## GaInZn4O7 [P6_3/mmc]
DFT-r2SCAN results
mean phonon frequency ⟨ω⟩ for Zn atoms: 185 cm^-1
mean phonon frequency ⟨ω⟩ for In atoms: 176 cm^-1
mean phonon frequency ⟨ω⟩ for Ga atoms: 249 cm^-1
mean phonon frequency ⟨ω⟩ for O atoms: 452 cm^-1

## Nb2SbO7F [Cmmm]
DFT-r2SCAN results
remark: has imaginary modes
optical permittivity ε_opt: 5.20
refraction index: 2.28
Δn: 0.454
normal-incidence reflectivity from ε∞: 0.152
αel: 18.4 Å³ per formula unit
highest LO frequency of the IR-active modes: 986 cm^-1